First-principles data

Crystal, Space group, Functional, Bulk modulus B [GPa]
tetragonal Hf3Te2, "I4/mmm, No. 139", DFT-PBE, 31